| compound | symmetry | system | functional | remark | result |
|---|---|---|---|---|---|
| MgBeZn2S4 | P3m1 | - | LC-ωPBE | - | lowest zone-center optical phonon frequency (negative if imaginary) 61.02 cm^-1 |
| LiCa2AsO | P4/mmm | - | GGA-PBEsol | without LO-TO splitting | highest phonon wavenumber at q = 0 (without LO–TO splitting) 415 cm^-1 |
| La4Se3SCl4 | Pm | - | r²SCAN | - | m_h* (harmonic average over directions) 0.750 m₀; ω_max(Γ) of the simulation cell 243.5 cm^-1; mixing energy relative to LaSeCl and LaSCl in the Pnma structure 3.328 meV per atom |
| AgAuAl2O4 | P-6m2 | +2% uniaxial strain along [0001] | PET-OMat-S (machine-learned potential) | - | total energy per atom referenced to zero strain 5.805 meV per atom; axial stress under uniaxial loading (tensile positive) 7.958 GPa |
| fergusonite YNbO4 | - | - | r²SCAN+D3(BJ)-ATM | doubtful: it includes the strain energy of another functional's geometry | E_f -3.5 eV/atom |
| VAlO3 | R-3 | - | AM05 | - | total magnetic moment per atom 0.4 Bohr magnetons per atom |
| SiCl4 | I-42m | on the lattice of SiBr4 | LDA | - | lowest zone-center optical phonon frequency (negative if imaginary) 23.63 cm^-1 |
| Nb2Pt | I4/mcm | - | GGA-PBEsol | - | elastic tensor component C33 455.0 GPa; elastic tensor component C44 97.26 GPa; free-carrier plasma energy averaged over all directions 3.530 eV; intraband plasma energy for polarisation parallel to the basal plane 3.408 eV; c-axis Drude plasma frequency 3.761 eV; ρ_0λ averaged over transport directions 12.82 10⁻¹⁶ Ω m² |